reduced-density amorphous InGaZnO$_4$ (ρ = 5.24 g cm⁻³), In atom (bonded to 5 O; 3.12 Å from the defect) at interstitial H (charge -1; as a hydroxyl; nearest metals Ga at 2.5 Å, In at 2.6 Å, Zn at 2.8 Å, In at 3.0 Å and In at 3.1 Å)
functional: r2SCAN meta-GGA
remark: not checked against measurements; a learned potential made the glass; metals trap two of the electrons, and in HSE06 such forms are almost never as stable as charge +1; without the cell's charged background, about 0.2 eV higher per unit of positive charge; with the core hole its sign may differ
initial-state In 1s binding-energy shift (relative to its element's mean in the defect-free film): -0.36 eV
initial-state In 1s binding-energy shift (relative to the same atom without the defect): 0.21 eV

In-Ga-Zn oxide (amorphous, 1:3:2 metal atomic ratio), In atom (bonded to 5 O; 3.69 Å from the defect) at interstitial H (charge -1; as H on metal; nearest metals Zn at 1.6 Å, Ga at 2.2 Å, Zn at 2.7 Å, Ga at 2.9 Å and In at 3.0 Å)
functional: r2SCAN meta-GGA
remark: not checked against measurements; a learned potential made the glass; usually not the lowest form at this charge; without the cell's charged background, about 0.2 eV higher per unit of positive charge; with the core hole its sign may differ
initial-state In 1s binding-energy shift (relative to its element's mean in the defect-free film): 0.55 eV
initial-state In 1s binding-energy shift (relative to the same atom without the defect): 0.22 eV